Computed values

compound	space group	functional	result
MgAl2Se4	P-42m	r²SCAN+rVV10	calculated minimum vertical gap between the valence and conduction bands 2.84 eV
Sr2Te2S5	P-1	HSE	calculated minimum vertical gap between the valence and conduction bands 1.40 eV; calculated band gap with SOC 1.11 eV; calculated lowest direct bandgap including spin-orbit interaction 1.40 eV
cadmium bromide	R-3m	HSE	calculated minimum vertical gap between the valence and conduction bands 4.06 eV; calculated band gap with SOC 3.89 eV; calculated lowest direct bandgap including spin-orbit interaction 3.89 eV
RbHg2I	Cmcm	HSE	calculated minimum vertical gap between the valence and conduction bands 2.05 eV; calculated band gap with SOC 1.31 eV; calculated lowest direct bandgap including spin-orbit interaction 1.89 eV